DFT-r2SCAN run on Li2In3 (space group I4_1/amd, No. 141) finished: spectral width of the transparent region above the lowest plasmon frequency = 0.00 eV, width of the spectral range with hyperbolic behavior = 0.00 eV, C* = 15, L* colour parameter = 72, color coordinate a* = -3, b* = -14
DFT-r2SCAN run on CsNbMoO6 (space group P4_1, No. 76) finished: static dielectric constant = 110
the Wannier-Mott model (on r2SCAN's masses and permittivity) run on β-GaSe (space group P6_3/mmc, No. 194) finished: Wannier-Mott exciton radius = 22.4 Å, exciton binding energy Eb (Wannier–Mott model) = 0.056 eV
r2SCAN+U run on YCrF6 (space group R-3) finished: formation energy from the elements = -3.6 eV/atom
DFT-r2SCAN run on K2Zr(BO3)2 (space group R-3m, No. 166) finished: electron density-of-states effective mass = 1.17 m_0, minimum directional electron effective mass = 0.99 m_0, heaviest principal electron mass = 1.85 m_0, vertical energy gap from the conduction band edge to the next band up = 0.78 eV, valence-band DOS effective mass = 2.84 m_0, effective hole mass mh* along the direction of smallest mass = 1.24 m_0
r2SCAN+rVV10 run on BaAuSb2 (space group P4/nmm) finished: atomic volume = 30 Å³/atom
DFT-r2SCAN run on diaspore (AlO(OH)) (space group Pnma) finished: pressure dependence of the mean index of refraction d⟨n⟩/dP = 0.44 10⁻³ per GPa, maximum stress-optic coefficient = 2.05 per TPa, highest AO figure of merit for longitudinal acoustic waves = 0.16 10⁻¹⁵ s³/kg, max. Brillouin FOM (n⁷p²/ρv) = 20.9 10⁻⁹ m² s/kg
DD-r2SCANH with spin-orbit coupling run on CsNbB2O6 (space group Cm) finished: calculated electronic band gap = 6.4 eV
DFT-r2SCAN run on CsScO2 (space group R-3m, No. 166) finished: D_calc = 5.40 g/cm³, formation energy ΔEcp relative to the most competing phases = 121 meV/atom, cohesive energy = 5.39 eV/atom
DFT-r2SCAN run on NbTc2Ge (space group Fm-3m, No. 225) finished: phonon-limited resistivity at 300 K along the most conductive direction (r2SCAN) = 13.23 uOhm cm, resistivity anisotropy ρ_max/ρ_min (r2SCAN) = 1, electrical resistivity due to phonon scattering at 77 K, calculated with Ziman's formula and the r2SCAN functional = 1.67 uOhm cm, r2SCAN phonon-limited TCR at 300 K = 0.373 % per K, Drude relaxation time at 300 K (r2SCAN) = 19.8 fs, Drude plasma frequency calculated with r2SCAN = 4.32 eV
DFT-r2SCAN run on LiZn7 (space group Fm-3m, No. 225) finished: formation energy from the elements = 0.0 eV/atom
r2SCAN+rVV10 run on Ca2As (space group I4/mmm, No. 139) finished: D_calc = 3.19 g/cm³, formation energy ΔEcp relative to the most competing phases = 47 meV/atom, cohesive energy = 3.63 eV/atom, DOS at EF = 0.20 per eV per atom
DFT-r2SCAN run on PtTl2 (space group Fm-3m, No. 225) finished: D_calc = 13.60 g/cm³, formation energy ΔEcp relative to the most competing phases = 5 meV/atom, cohesive energy = 3.41 eV/atom, DOS at EF = 0.35 per eV per atom
DFT-r2SCAN run on SrAuGe3 (space group I4mm, No. 107) finished: atomic volume = 22 Å³/atom
r2SCAN with independent particles and HSE06's gap, at long wavelengths run on In3AlF6 (space group Pnnm, No. 58) finished: independent-particle birefringence Δn in the long-wavelength limit = 1.179, zero-frequency IPA refractive index n(0) = 2.38
r2SCAN+rVV10 run on K5V3F20 (space group P-1, No. 2) finished: atomic volume = 14 Å³/atom